DFT results

| Formula | Symmetry | Method | Remark | Magnetic moment [μB per atom] |
|---|---|---|---|---|
| CuMnOSe | P1̄ | r²SCAN+rVV10 | the magnetic order is undecided | 0.00 |
| BiMoSbSe5 | Pbam | r²SCAN+rVV10 | - | 0.00 |
| S₆Si₂Zr | C2/c | r²SCAN+rVV10 | - | 0.00 |
| Tl2MnF6 | F-43m | r²SCAN | - | 0.00 |
| intermetallic PaNiAg₄ | Cmcm | r²SCAN | the magnetic order is undecided | 0.10 |
| TeSO | P21 | r²SCAN+rVV10 | - | 0.00 |
| scandium gold phosphide Sc₂Au₃P₄ | Cm | r²SCAN+rVV10 | - | 0.00 |
| intermetallic ScTi₂Mn | P4/nmm | r²SCAN | the magnetic order is undecided | 0.54 |